Simulation summary

K2CN2 (No. 139) was studied in r2SCAN, where its ΔE_f equals -0.53 eV/atom. Within r2SCAN, CdTiO3 (No. 14) is found to have a ΔE_f of -2.48 eV/atom. In experiments on CdTiO3 (hexagonal, R-3), the formation enthalpy is -1186.6 kJ/mol (298 K). NdMgAg2 (No. 166) was studied in PBEsol (remark: 4f moments left out), where its magnetization M equals 0.00 μ_B/atom. Within r²SCAN+rVV10, K3Ru4P5 (No. 63) is found to have a magnetization M of 0.00 μ_B/atom. Within HSE06, RaCdBr4 (No. 88) is found to have a calculated band gap E_g of 4.36 eV. Within r²SCAN+rVV10, K2AgCuCl6 (No. 14) is found to have a ΔE_f of -1.37 eV/atom. InF3 (No. 167) was studied in r²SCAN+rVV10, where its crystallographic density D_x equals 5.10 g cm⁻³, its energy relative to competing phases equals 7 meV per atom and its energy of cohesion equals 4.13 eV/atom. As measured, it has a density of 4.39 g/cm³ (hexagonal, 298 K) and a cohesive energy of 4.31 eV per atom (heats of formation). MgGa2Te4 (No. 82) was studied in HSE06, where its calculated min. direct gap equals 2.43 eV.